Simulation summary

compound & space group & system & functional & Ru isomer shift δ (vs. Ru metal) [mm/s] & Ru Mössbauer quadrupole coupling constant e²qQ [mm/s] & EFG Vzz (Ru) [×10²¹ V/m²] & (Vxx − Vyy)/Vzz at the Ru site \\
\hline
tetragonal intermetallic Y5RuCu4 & P4/mmm & ruthenium-99 Mössbauer spectra & r2SCAN & -0.12 & 0.21 & 2.66 & 0.00 \\